Simulation summary

[CeF2(OH)(H2O)2] (solvent: water), distorted trigonal bipyramidal, doublet by ωB97M-V/SMD//B3LYP-D4 with no outer waters => lowest Ce–F bond order (Wiberg) 0.67, highest Wiberg bond index (WBI) between Ce and F 0.69, Wiberg bond index (WBI) between Ce and the hydroxo ligand 0.79, lowest Ce–H2O bond order (Wiberg) 0.24, largest Wiberg index between cerium and any aqua ligand 0.26